Calculated properties

| compound | system | functional | remark | result |
|---|---|---|---|---|
| the bcc Mo(110) / 3 atomic planes of Ta-terminated rock-salt TaN(111) / CsCl-type NiAl(110) junction | listed from the bottom up, matched at 6:5:4 surface cells, strained by up to 3.6%, each crystal's close-packed rows turned from the last one's by 19° then 25° | DFT (r2SCAN) | this method missed its lab check; an idealized interface | Dupré work of adhesion WA between TaN and the Mo beneath it 5.06 J/m^2; Wa, TaN/overlying NiAl interface 4.00 J/m^2 |
| Ti-terminated rock-salt TiN(111) / bcc Mo(110) junction | from bottom to top, 9:10 cell coincidence, strain no more than 0.7%, close-packed rows aligned | DFT (r2SCAN) | this method missed its lab check; an idealized interface | work of adhesion of Mo on TiN 5.09 J/m^2 |
| the fcc Au(111) / fcc Cu(111) junction | listed from the bottom up, matched at 3:4 surface cells, strained by up to 0.1%, each crystal's close-packed rows turned from the last one's by 30° | DFT (PBEsol) | the same calculation in r2SCAN missed its lab check; an idealized interface | work of adhesion between the lower Au and the upper Cu 2.40 J/m^2 |
| coincidence interface of Ir(111) with O-terminated α-quartz SiO2(0001) | domain-matched at 13:4 surface unit cells, 13.9° twist, SiO2 carrying strains of -0.4% and -0.4% | RPBE | the same calculation in r2SCAN missed its lab check; an idealized interface; the partner has distorted; the bare oxygen-rich face may have a lower form | interfacial work of adhesion 2.58 J/m^2 |
| the C54 TiSi2(001) / 7 atomic planes of N-terminated rock-salt TiN(111) / bcc Mo(110) junction | listed from the bottom up, matched at 7:18:20 surface cells, strained by up to 3.1%, each crystal's close-packed rows turned from the last one's by 15° then 0°, with a the shortest axis and c the longest | DFT (PBEsol) | the same calculation in r2SCAN missed its lab check; an idealized interface; a lower structure may exist | work of adhesion (between the lower TiSi2 and the TiN) 3.54 J/m²; Wad between the TiN and the upper Mo 5.60 J/m^2 |
| the fcc Ir(111) / C40 NbSi2(0001) junction | listed from the bottom up, matched at 3:1 surface cells, strained by up to 0.9%, close-packed rows parallel | DFT (PBEsol) | the same calculation in r2SCAN missed its lab check; an idealized interface | adhesion work of NbSi2 atop Ir 5.40 J/m^2 |
| C11b MoSi2(110)/C11b MoSi2(110) contact with 3 atomic layers of N-terminated B1 TiN(111) inserted at the interface | lowest layer named first, shared in-plane supercell holding 3:7:3 surface cells, peak strain 0.8%, angle between close-packed rows across the lower interface 19°, across the upper 19° | DFT (PBEsol) | the same calculation in r2SCAN missed its lab check; an idealized interface | Wa, TiN/overlying MoSi2 interface 3.54 J/m^2 |
| hcp Ru(0001) / Ir2Si-terminated MnP-type IrSi(101) junction | from bottom to top, 12:3 cell coincidence, strain no more than 2.1%, close-packed rows aligned | DFT (PBEsol) | the same calculation in r2SCAN missed its lab check; an idealized interface | adhesion work of IrSi atop Ru 4.15 J/m^2 |
| the fcc Ir(111) / 3 atomic planes of N-terminated rock-salt TiN(111) / fcc Ir(111) junction | listed from the bottom up, matched at 16:13:16 surface cells, strained by up to 0.5%, each crystal's close-packed rows turned from the last one's by 14° then 14°, the two leads aligned | DFT (PBEsol) | the same calculation in r2SCAN missed its lab check; an idealized interface | Wad between the TiN and the upper Ir 3.01 J/m^2 |
| RhAl(110) (CsCl-type) / TaN(111) (rock-salt, 7 atomic layers, N-terminated) / RhAl(110) (CsCl-type) stack | lowest layer named first, shared in-plane supercell holding 8:12:8 surface cells, peak strain 2.9%, angle between close-packed rows across the lower interface 7°, across the upper 7° | DFT (r2SCAN) | this method missed its lab check; an idealized interface; a layer is distorted or partly rebuilt | Wa, TaN/overlying RhAl interface 1.14 J/m^2 |
| bcc-W(110)/rs-TaN(111)/bcc-W(110) with an Ta-terminated, 3-atomic-layer TaN film | lowest layer named first, shared in-plane supercell holding 6:5:6 surface cells, peak strain 1.3%, angle between close-packed rows across the lower interface 19°, across the upper 19° | DFT (r2SCAN) | this method missed its lab check; an idealized interface | Wad between the TaN and the upper W 5.53 J/m^2 |
| bcc Mo(110) / one sheet of h-BN / bcc Mo(110) junction | listed from the bottom up, matched at 7:9:7 surface cells, strained by up to 1.3%, each crystal's close-packed rows turned from the last one's by 6° then 6°, taking the sheet's zigzag rows | vdW-DF-cx | the same calculation in r2SCAN missed its lab check; an idealized interface; a layer is distorted or partly rebuilt | work of adhesion (between the h-BN and the upper Mo) 1.38 J/m² |